DFT results

compound & symmetry & method & remark & result \\
\hline
Pd3PtTe8 & C2/m & DFT-HSE06 & - & computed band gap with spin-orbit coupling 0.00 eV \\
La5 P1 S4 & I4/mmm, #139 & r2SCAN+rVV10 & - & wavelength (dip in reflectance) 560 nm; reflectance (dip in reflectance) 13 % \\
O5 Ti2 V1 & C2/c, #15 & r2SCAN+U & - & bulk over shear modulus 2.20; longitudinal sound speed 8.30 km/s; transverse sound speed 4.41 km/s; mean sound speed 4.93 km/s; Debye temperature 666 K; minimum lattice thermal conductivity 2.0 W/(m K) \\
Fe6O7F5 & P1 & r2SCAN+U & - & nearest neighbours (Fe–O) 1.84 Å; nearest neighbours (Fe–F) 1.96 Å \\
Cr2 Ni3 O8 & C222$_1$, #20 & r2SCAN+U & - & nearest neighbours (Cr–O) 1.68 Å; nearest neighbours (Ni–O) 2.00 Å \\
Ga1 Rh4 Sc3 & R$\bar{3}$m, #166 & DFT-r2SCAN & - & plasma frequency 2.09 eV; rms Fermi velocity 4.11 ×10⁵ m/s; resistivity times mean free path 49.1 ×10⁻¹⁶ Ω m²; lowest plasma frequency 2.01 eV; highest plasma frequency 2.24 eV; resistivity times mean free path along best axis 45.1 ×10⁻¹⁶ Ω m² \\
Cu1 Nb1 S3 & Cmcm, #63 & DFT-r2SCAN & - & computed band gap 0.00 eV \\
Ga4 Y2 Zr3 & P2$_1$/c, #14 & DFT-r2SCAN & - & plasma frequency 1.54 eV; rms Fermi velocity 1.87 ×10⁵ m/s; resistivity times mean free path 41.6 ×10⁻¹⁶ Ω m²; lowest plasma frequency 1.36 eV; highest plasma frequency 1.70 eV; resistivity times mean free path along best axis 34.3 ×10⁻¹⁶ Ω m² \\
Ag5 Ca6 Rh1 & Cmmm, #65 & DFT-r2SCAN & - & formation energy -0.29 eV per atom \\
Bi2 In6 Rh1 & P$\bar{6}$2m, #189 & r2SCAN+rVV10 & - & plasma frequency 5.00 eV; rms Fermi velocity 7.90 ×10⁵ m/s; resistivity times mean free path 16.2 ×10⁻¹⁶ Ω m²; lowest plasma frequency 4.95 eV; highest plasma frequency 5.10 eV; resistivity times mean free path along best axis 15.6 ×10⁻¹⁶ Ω m² \\
Pu(SO4)(TeO3) & P21/c & r2SCAN+rVV10 & - & site moments (Pu) 3.45 μB \\
ordered Sn$_{0.75}$Ge$_{0.25}$Br$_2$ & R$\bar{3}$m, #166 & r2SCAN+rVV10 & - & distance to the next valence band 0.00 eV \\
La1 Ni1 Np1 O6 & P$\bar{3}$1c, #163 & r2SCAN+U & - & field gradient Vzz (La) -9.84 ×10²¹ V/m²; field gradient's asymmetry (La) 0.00; quadrupole coupling size (La) 49.0 MHz; highest NQR line (La) 10.5 MHz; field gradient Vzz (Ni) -0.57 ×10²¹ V/m²; field gradient's asymmetry (Ni) 0.00 \\
Y2Mg3Cu9 & C222 & DFT-r2SCAN & - & nearest neighbours (Cu–Cu) 2.43 Å; nearest neighbours (Mg–Cu) 2.57 Å; nearest neighbours (Mg–Mg) 2.57 Å; nearest neighbours (Y–Cu) 2.83 Å \\
Yb2RhOsO6 & C2/m & DFT-r2SCAN & - & site moments (Yb) 0.56 μB; site moments (Os) 0.91 μB \\
SrCaNF & R3m & DFT-r2SCAN & - & mean electron effective mass 0.44 electron masses \\
C3 La2 N6 & C2/m, #12 & DFT-r2SCAN & - & elastic constant (C11) 123 GPa; elastic constant (C12) 50.1 GPa; elastic constant (C13) 65.8 GPa; elastic constant (C22) 112 GPa; elastic constant (C23) 67.8 GPa; elastic constant (C33) 283 GPa \\
Nb1 Pt4 Zn3 & P4/mmm, #123 & DFT-r2SCAN & - & nearest neighbours (Pt–Zn) 2.65 Å; nearest neighbours (Nb–Pt) 2.81 Å \\
Ga1 Nb1 O12 P2 S1 & Cc, #9 & DFT-HSE06 & - & computed least direct gap 4.38 eV; computed band gap with spin-orbit coupling 4.37 eV \\
As4 Li5 Si2 & C2/m, #12 & DFT-r2SCAN & - & daylight through a 10 nm film 66 %; width of hyperbolic range 1.25 eV; mean interband ε2 from 800 to 2500 nm 0.56 \\
CaGdAlO4 & I4mm & r2SCAN shifted to the HSE06 gap & - & onset of direct absorption at 1 per μm 5.57 eV; computed onset above band gap 0.59 eV; onset of direct absorption at 10 per μm 5.97 eV; direct absorption at 589 nm 0.00 per μm; efficiency of an ideal solar cell 0.5 μm thick by direct absorption 0.0 % \\
Ba6AlSb2 & P-62m & r2SCAN+rVV10 & metallic, and in good metals electrons carry most of the heat & bulk over shear modulus 3.10; longitudinal sound speed 2.60 km/s; transverse sound speed 1.24 km/s; mean sound speed 1.39 km/s; Debye temperature 119 K; minimum lattice thermal conductivity 0.23 W/(m K) \\
Pt1 S4 Sc6 & Cmcm, #63 & DFT-r2SCAN & metallic, and in good metals electrons carry most of the heat & bulk over shear modulus 1.80; longitudinal sound speed 6.09 km/s; transverse sound speed 3.44 km/s; mean sound speed 3.82 km/s; Debye temperature 429 K; minimum lattice thermal conductivity 1.0 W/(m K) \\
Ga1 Ni2 Zn1 & P4/mmm, #123 & DFT-r2SCAN & metallic, and in good metals electrons carry most of the heat & bulk over shear modulus 4.32; longitudinal sound speed 5.03 km/s; transverse sound speed 2.12 km/s; mean sound speed 2.39 km/s; Debye temperature 313 K; minimum lattice thermal conductivity 1.0 W/(m K) \\